Simulation summary

A Ga atom (bonded to 4 O; 2.62 Å from the defect) at interstitial H (charge +1; as a hydroxyl; nearest metals Ga at 2.4 Å, Ga at 2.5 Å, Ga at 2.6 Å, Ga at 2.8 Å and Ga at 3.1 Å) in amorphous In-Ga mixed oxide with a molar In-to-Ga ratio of 1:5 was studied in LAK on r²SCAN geometries (remark: such values missed their lab check; a learned potential made the glass; includes a lasting rearrangement of the glass), where its ⁷¹Ga quadrupole coupling constant (C_Q) equals -8.8 MHz.

A Ga atom (bonded to 6 O; to 5 O without the defect; 2.61 Å from the defect) at interstitial H (charge -1; as a hydroxyl; nearest metals Zn at 2.2 Å, Ga at 2.6 Å, Ga at 2.7 Å, Ga at 2.8 Å and Ga at 2.9 Å) in amorphous Ga-Zn mixed oxide with a molar Ga-to-Zn ratio of 5:1 was studied in HSE06 on r²SCAN geometries (remark: such values missed their lab check; a learned potential made the glass; metals trap two of the electrons; includes a lasting rearrangement of the glass), where its ⁷¹Ga quadrupole coupling constant (C_Q) equals -23.9 MHz.